Simulation summary

Compound; Symmetry; Case; Functional; Remark; Result
tetragonal NiPd₂Cd₄; I4/mmm; -; PET-OMat-S (machine-learned potential); -; bulk modulus 86 GPa
orthorhombic CsUAgSe₃(110); Cmcm; 4.0 Å film; r2SCAN; -; electron affinity 3.2 eV
monoclinic RuAsTe(001); P2₁/c; 11.7 Å film; r2SCAN; doubtful; work function 4.7 eV
monoclinic TaRh(001); P2/m; 18.1 Å film; TM; doubtful: it includes the strain energy of another functional's geometry; surface energy 2.8 J/m²
hexagonal BaCuAs; P6₃/mmc; neutral interstitial fluorine atom (Fᵢ), 24-atom cell, from the pure elements; PET-MAD-S 1.6 (machine-learned potential); -; formation energy -4.0 eV
LiBaBiI3Cl3; P1; -; PBEsol; doubtful; electron effective mass 0.52 electron masses
monoclinic TiCo₂NiSi₂; P2₁/m; neutral nickel vacancy defect (Vac_Ni), 24-atom cell; r2SCAN; -; density of states within about 0.4 eV of the Fermi level 0.588 states/eV per atom
LaNiP; P63/mmc; Pd substituting for Ni, 1 in 12; PBEsol; -; density of states within about 0.4 eV of the Fermi level 0.568 states/eV per atom
zinc aluminate spinel; Fd3̄m; carbon dopant on a zinc site (C_Zn), 1 in 8; PBEsol; -; "computed widest gap near the Fermi level 2.233 eV; computed gap between filled and empty levels 2.233 eV"
trigonal RbLiGeF₆; P312; -; PBEsol; without LO-TO splitting; highest zone-center phonon 585 cm⁻¹
rhombohedral KZn₄P₃; R3̄m; -; LDA; -; computed smallest direct gap 0.349 eV
tetragonal Sc₄AsTe₃(100); I4/mmm; 8.5 Å film; HSEsol; -; work function 3.2 eV